Computed values

Task: estimate the PBEsol result for NbW (space group P4/nmm).
Answer: density of states within about 0.2 eV of the Fermi level 0.633 states/eV per atom

Q: What does HSE06@PBE give for an atomically thin sheet of WS<sub>2</sub> (+1.6% biaxial strain in its plane)?
A: The calculated band gap is 1.92 eV.

Q: What does MACE-MPA-0 (machine-learned potential) give for Sr2FeNiO6 (space group P4/mmm)?
A: The shear modulus (Hill average) is 70.20 GPa, the Young's modulus (Hill average) is 178.2 GPa, the elastic constant C11 is 215.9 GPa, the elastic constant C12 is 82.94 GPa, the elastic constant C13 is 91.41 GPa and the elastic constant C33 is 194.9 GPa.

Task: estimate the PET-OMAD-S (machine-learned potential) result for Na<sub>3</sub>ScCl<sub>6</sub> (space group P2<sub>1</sub>/c).
Answer: volume 23.3 Å³ per atom

Q: What does PET-MAD-S 1.6 (machine-learned potential) give for InGa<sub>3</sub>Al<sub>2</sub>N<sub>6</sub> (space group P3m1)?
A: The shear modulus (Hill average) is 97.79 GPa, the Young's modulus (Hill average) is 248.9 GPa, the elastic constant C11 is 324.9 GPa, the elastic constant C12 is 120.5 GPa, the elastic constant C13 is 98.10 GPa and the elastic constant C33 is 361.4 GPa.

Q: What does revPBE give for Mo<sub>4</sub>FeCoB<sub>4</sub> (space group P4/m) (-1% biaxial strain in the (110) plane)?
A: The magnetic moment is 0.19 μB per atom.

Q: What does PBEsol give for GeWO<sub>5</sub> (space group I4mm) (remark: doubtful: it includes the strain energy of another functional's geometry)?
A: The formation energy is -1.75 eV per atom.

Q: What does PBE give for GaIn5N6 (space group P3m1) (remark: doubtful: it includes the strain energy of another functional's geometry)?
A: The formation energy is -0.06 eV per atom.

Task: estimate the PET-OMat-S (machine-learned potential) result for WTiNb2O8 (space group Pm) (+1% uniaxial strain along [001]).
Answer: volume 11.9 Å³ per atom

Task: estimate the rVV10 result for W<sub>2</sub>Re<sub>2</sub>SSe<sub>7</sub> (space group Pm) (+3.6% uniaxial strain along [100]).
Answer: calculated band gap 0.00 eV

Q: What does TPSS give for an atomically thin sheet of WMoS<sub>4</sub> (+2% uniaxial strain in its plane, at right angles to a shortest lattice vector)?
A: The ionization energy is 5.86 eV.

Q: What does LDA (VWN) give for A-type Gd<sub>2</sub>O<sub>3</sub> (-1% biaxial strain in the (0001) plane)?
A: The magnetic moment is 2.80 μB per atom.

Task: estimate the PET-MAD-S 1.6 (machine-learned potential) result for Re<sub>2</sub>Ag (space group Cmmm) (remark: doubtful: it relaxed to a cell whose proportions differ from the given one's by over 8%).
Answer: lowest optical phonon at the zone centre (negative if imaginary) 35.95 cm⁻¹

Q: What does PBEsol give for Sc2InGaO6 (space group R3) (-2.25% biaxial strain in the (0001) plane, other dimensions held)?
A: The mean distance to the nearest neighbour is 1.985 Å, the shortest distance from In to its first shell of neighbours is 2.078 Å and the longest distance from In to its first shell of neighbours is 2.237 Å.

Q: What does PBE give for MgHgW2O8 (space group P2)?
A: The mean distance from the Hg site to its 6 nearest neighbours is 2.344 Å.

Q: What does CHGNet 0.3.0 (machine-learned potential) give for V4GaS8 (space group F-43m) (+2.4% uniaxial strain along [001], other dimensions held)?
A: The energy relative to the unstrained cell is 2.317 meV/atom and the uniaxial stress, positive in tension is 1.696 GPa.